Simulation summary

Compound, Space group, System, Theory, Remark, Result
tetragonal Co2 Hf1 Si2, I4/mmm, -, r2SCAN meta-GGA, -, a-axis length 3.699 Å; unit-cell edge length c 9.548 Å
electron-attachment-induced cleavage of vapor-phase MoBr(CO)₂ into neutral Mo(CO)₂ and the atomic bromine anion, -, -, B2GP-PLYP-D3(BJ)//ωB97X-D3(BJ), not checked against measurements; a ground state's spin is unsure, thermochemical reaction threshold ΔE(0 K) 0.40 eV
"Al–F bond cleavage in adsorbed AlF on Mo(111), leaving Al* and F*", -, -, rev-vdW-DF2, this method missed its lab check, "Ea from the adsorbed reactant 0.38 eV; Ea,app (from the gas-phase reactant) -2.70 eV"
one Au atom on free-standing graphene with a divacancy whose 4 rim atoms are replaced by O, -, at the transition state for passing through, r2SCAN+rVV10, the spin state depends on the k-mesh, Hirshfeld-partitioned spin magnetization on Au 0.00 Bohr magnetons; total magnetic moment 0 Bohr magnetons
Pt at the (10-12)[1-210] symmetric tilt grain boundary in hcp Ru, -, one solute atom per 0.69 nm², DFT (PBEsol), the same calculation in r2SCAN missed its lab check, "solute binding energy at the most stable site relative to a substitutional site in bulk Ru, negative if bound -0.17 eV"
non-crystalline In-Ga oxide of metal composition In:Ga = 1:1, -, "O atom (bonded to 3 In at 2.06 to 2.19 Å), pristine, quenched model 1", r2SCAN with semicore states, such values missed their lab check; a learned potential made the glass, nuclear quadrupole coupling constant C_Q of ¹⁷O 4.77 MHz
dimerized Si(100)-(2×1) surface saturated with one H atom per dimer atom, -, "full inhibitor layer of 3-hexyne (bound by hexyne + H* → C6H11*), grafting density 3.4 molecules/nm², 1.18 nm² simulation cell", optB88-vdW//r2SCAN+rVV10, r2SCAN+rVV10 missed its lab check on layers' densities and losses; this layer may not form, average reaction energy per molecule -2.15 eV; reaction energy of putting back the most weakly held molecule -2.11 eV
gaseous ZrH2F, -, name: fluorodihydridozirconium, ωB97M-V without VV10//ωB97X-D3(BJ), -, total dipole moment 1.45 D